Calculated properties

| crystal | space group | case | method | remark | result |
|---|---|---|---|---|---|
| silicon carbide (SiC) | F4̄3m | Ta_Si at the C-core Lomer edge dislocation, Burgers vector 1/2⟨110⟩, line along ⟨110⟩, glide plane (001), core structure: 5/7 ring, one defect per 12.3 Å of line | HSE06 on r²SCAN geometries | the same calculation in r2SCAN missed its lab check in Si; the crystal between the cell's cores is strongly sheared | defect–dislocation interaction energy at defect charge q = +1, with attraction counted as positive 1.36 eV |
| gallium(III) arsenide (GaAs) | F4̄3m | O_As at the Ga-core Lomer edge dislocation, Burgers vector 1/2⟨110⟩, line along ⟨110⟩, glide plane (001), core structure: 5/7 ring, one defect per 16.0 Å of line | r2SCAN | this method missed its lab check in Si; includes the potential of a charged line, which depends on the cell; the crystal between the cell's cores is strongly sheared | defect–dislocation binding energy at EF = EV + 0.24 eV, positive for attraction 1.84 eV; defect–dislocation binding energy at EF = EV + 0.37 eV, positive for attraction 1.84 eV |
| indium(III) phosphide (InP) | F4̄3m | Be_In at the P-core Lomer edge dislocation, Burgers vector 1/2⟨110⟩, line along ⟨110⟩, glide plane (001), core structure: 5/7 ring, one defect per 16.7 Å of line | r2SCAN | this method missed its lab check in Si; includes the potential of a charged line, which depends on the cell; the crystal between the cell's cores is strongly sheared | defect–dislocation binding energy at EF = EV + 0.37 eV, positive for attraction 0.88 eV; defect–dislocation binding energy at EF = EV + 0.61 eV, positive for attraction 0.88 eV |
| silicon (Si) | Fd3̄m | substitutional Zr on the Si site at the interstitial-type Frank partial dislocation, Burgers vector 1/3⟨111⟩, line along ⟨110⟩, fault plane (111), core structure: 5/7 ring, with every atom fourfold, one defect per 15.4 Å of line | r2SCAN | this method missed its lab check | defect–dislocation binding energy at EF = EV + 0.16 eV, positive for attraction 2.22 eV; defect–dislocation binding energy at EF = EV + 0.42 eV, positive for attraction 2.22 eV |